With r²SCAN, we obtain for a Zn atom (bonded to 4 O at 1.94 to 2.06 Å) (the higher in coupling of 2 such) in a-InGaZnO4 at a low density of 5.24 g/cm³ (quenched sample no. 4, free of defects) (remark: such values missed their lab check; a learned potential made the glass) a nuclear quadrupole coupling constant C_Q of ⁶⁷Zn of 22.9 MHz and an electric field gradient asymmetry parameter of 0.42.